Simulation summary

Q: What does PBEsol ΔSCF on r2SCAN+rVV10 geometries give for a surface Al atom (bonded to 3 O, and to N of the adsorbate; 0.3 Å above the adsorbate-free surface's top heavy atom; one of 3 alike) beside intact adsorbed Hf(NEtMe)4 on clean (0001) face of Al2O3 in the alpha phase (0.73 nm⁻² coverage) (remark: its lab check passed, but had no case like this)?
A: The ΔEB(Al 2p3/2) relative to the substrate line is -0.59 eV.